Simulation summary

Formula & Space group & Method & Remark & Formation energy from the elements [eV/atom] \\
\hline
orthorhombic Mo$_2$CoRh$_3$Cu$_2$ intermetallic & C222 & r2SCAN+rVV10 & - & -0.03 \\
tetragonal NbWMo$_3$ intermetallic & I4mm & PET-MAD-S 1.6 (machine-learned potential) & - & -0.03 \\
hexagonal HfZrSn intermetallic & P-62m & PET-OMat-S (machine-learned potential) & - & -0.40 \\
monoclinic indium gallium aluminum arsenide (InGa$_3$Al$_8$As$_{12}$) & Cm & DFT-r2SCAN & - & -0.56 \\
tetragonal CaNiCN & P4/nmm & DFT-PBEsol & - & -0.59 \\
tetragonal calcium yttrium sulfide (CaYS$_2$) & P4/mmm & DFT-HSE06 & doubtful: it includes the strain energy of another functional's geometry & -2.22 \\
trigonal MnFe$_4$Co intermetallic & P3m1 & SevenNet-0 (machine-learned potential) & - & -0.04 \\
K2Sn3Te5 & C2/m & MS0 & doubtful: it includes the strain energy of another functional's geometry & -0.52 \\
orthorhombic barium strontium lead telluride (Ba$_7$SrPb$_2$Te$_{10}$) & Amm2 & DFT-HSE06 & - & -1.69 \\
rhombohedral Sc$_2$PTe$_2$ & R-3m & DFT (LDA) & doubtful: it includes the strain energy of another functional's geometry & -1.16 \\
rhombohedral lead cadmium tin selenide (Pb$_2$Cd$_2$SnSe$_5$) & R-3m & SCAN & doubtful: it includes the strain energy of another functional's geometry & -0.52 \\
Sr6SeTe5 & C2/m & DFT-PBEsol & - & -1.78 \\
ilmenite-type CaSnO$_3$ & - & DFT-PBEsol & - & -2.33 \\
La2Pd5Pt3Al6 & Pm & rSCAN & doubtful: it includes the strain energy of another functional's geometry & -0.97 \\
monoclinic Sn$_2$TiPtS$_4$Te$_4$ & Cm & DFT-PBEsol & - & -0.46 \\
MgZnS2 & Pmc21 & r2SCAN+D3(BJ) & doubtful: it includes the strain energy of another functional's geometry & -1.35 \\
monoclinic Sr$_2$Ir$_2$Sn intermetallic & C2/c & DFT-PBEsol & - & -0.45 \\
rhombohedral aluminum zirconium oxide (Al$_4$Zr$_3$O$_{12}$) & R-3 & DFT-r2SCAN & - & -3.46 \\
tetragonal Mg$_4$Sc$_5$Ni intermetallic & P4/mmm & r2SCAN+rVV10 & doubtful: it includes the strain energy of another functional's geometry & -0.13 \\
orthorhombic Cs$_2$HgClBr$_3$ & Immm & DFT-r2SCAN & - & -1.58 \\
In5P2AsSb2 & Imm2 & DFT-PBEsol & - & -0.13 \\
Co2PrSi2 & I4/mmm, no. 139 & DFT-PBEsol & - & -0.80 \\
rhombohedral LaB$_2$C & R-3m & PET-OMat-S (machine-learned potential) & - & -0.48 \\
orthorhombic titanium tungsten niobium oxide (TiW$_2$NbO$_8$) & Imm2 & TM & doubtful: it includes the strain energy of another functional's geometry & -2.32 \\
orthorhombic GaAl$_3$PSb$_3$ & Amm2 & DFT-r2SCAN & - & -0.32 \\
monoclinic Na$_6$H$_2$ClF$_3$ & Cm & r2SCAN+D3(BJ) & doubtful: it includes the strain energy of another functional's geometry & -1.91 \\
Ba3Ge4 & Immm & r2SCAN+SOC & doubtful: it includes the strain energy of another functional's geometry & -0.64 \\
Ti7PtAg4 & C2/m & DFT-PBEsol & - & -0.08 \\
monoclinic Rb$_2$ZrCl$_2$I$_4$ & C2/m & DFT-HSE06 & - & -1.66 \\
monoclinic Sb$_4$P$_2$TeS$_3$ & Cm & PET-OMAD-S (machine-learned potential) & doubtful: it includes the strain energy of another functional's geometry & -0.12 \\
monoclinic strontium lanthanum copper telluride (SrLaCuTe$_3$) & P2$_1$/m & DFT-r2SCAN & - & -1.46 \\
RhPt3Sb8 & R-3 & PET-OMat-S (machine-learned potential) & - & -0.43 \\